First-principles data

According to DFT (r2SCAN), GeZn2Zr in P4/mmm, No. 123 has an enthalpy of formation of -0.41 eV/atom. At the r²SCAN+rVV10 level, AgGa3P2Te2 in P-4m2, No. 115 shows an enthalpy of formation of -0.35 eV/atom. At the vdW-DF-cx level, Ba2PtZn in P63/mmc shows an enthalpy of formation of -0.55 eV/atom. At the DFT (r2SCAN) level, Mo2Si in I4/mcm, No. 140 shows an enthalpy of formation of -0.32 eV/atom. According to DFT (r2SCAN), CaO8ThV2 in I-4m2, No. 119 has an enthalpy of formation of -3.25 eV/atom. At the r²SCAN+rVV10 level, AsInTe3 in P21/c, No. 14 shows an enthalpy of formation of -0.12 eV/atom. According to HSEsol, AsIn31S16Te32 in Cm, No. 8 has an enthalpy of formation of -0.44 eV/atom. At the DFT (r2SCAN) level, B6Ba3Ge2O16 in P-1, No. 2 shows an enthalpy of formation of -2.69 eV/atom. According to DFT (r2SCAN), N5Ti8 in C2/m, No. 12 has an enthalpy of formation of -1.61 eV/atom. At the DFT (r2SCAN) level, CuN48W7Zr24 in Cm, No. 8 shows an enthalpy of formation of -1.32 eV/atom. According to r²SCAN+rVV10, Bi3S6Te in P-1, No. 2 has an enthalpy of formation of -0.29 eV/atom. At the DFT (r2SCAN) level, CsSrFe4As4 in P4/mmm shows an enthalpy of formation of -0.50 eV/atom. At the DFT (r2SCAN) level, N4Y3Zr in Cmmm, No. 65 shows an enthalpy of formation of -1.97 eV/atom. At the hybrid DFT (HSE06) level, lanthanum copper oxyselenide in P4/nmm, No. 129 shows an enthalpy of formation of -2.20 eV/atom. According to DFT (r2SCAN), Sc3InO in Pm-3m has an enthalpy of formation of -1.61 eV/atom. At the DFT (r2SCAN) level, Al2Mn in P4/mmm, No. 123 shows an enthalpy of formation of -0.16 eV/atom. At the DFT (r2SCAN) level, PbS4Tm2 in Pnma, No. 62 shows an enthalpy of formation of -1.92 eV/atom. According to r²SCAN+rVV10, MoRe2Se4 in P1, No. 1 has an enthalpy of formation of -0.54 eV/atom. At the DFT (r2SCAN) level, Ge2Ni2Y in I4/mmm, No. 139 shows an enthalpy of formation of -0.72 eV/atom. According to r²SCAN+rVV10, Bi2Cs2Pd in Cmcm, No. 63 has an enthalpy of formation of -0.51 eV/atom. According to DFT (r2SCAN), normal spinel dimagnesium titanate has an enthalpy of formation of -3.16 eV/atom. Measurements on it find a formation enthalpy of -2164 kJ/mol (298 K). At the DFT (PBEsol) level, GeHfNb in I4/mmm, No. 139 shows an enthalpy of formation of -0.68 eV/atom. According to r²SCAN+rVV10, wurtz-stannite CdLi2S4Sn has an enthalpy of formation of -1.01 eV/atom. According to DFT (r2SCAN), C3Hf2Ti2 in C2/m, No. 12 has an enthalpy of formation of -0.96 eV/atom. At the DFT (r2SCAN) level, Dy2Ni2Zn in Cmmm shows an enthalpy of formation of -0.44 eV/atom. According to DFT (r2SCAN), TiRh4 in I4/m has an enthalpy of formation of -0.47 eV/atom. At the DFT (r2SCAN) level, CrGe3Lu8O20 in P1, No. 1 shows an enthalpy of formation of -3.15 eV/atom. According to r²SCAN+U, Mo7O56P16V in P-1, No. 2 has an enthalpy of formation of -2.35 eV/atom. At the DFT (r2SCAN) level, BaNiSi2 in Cmcm, No. 63 shows an enthalpy of formation of -0.37 eV/atom. According to r²SCAN+rVV10, LaPtSr in Pmmn, No. 59 has an enthalpy of formation of -0.79 eV/atom. According to r²SCAN+rVV10, tristrontium aluminate in P21/c, No. 14 has an enthalpy of formation of -3.09 eV/atom. As measured, Sr3Al2O6 (Pa-3) has a formation enthalpy of -3544.7 kJ/mol (298 K). At the DFT (r2SCAN) level, Ca2ClNbO4 in Pbcm, No. 57 shows an enthalpy of formation of -3.08 eV/atom.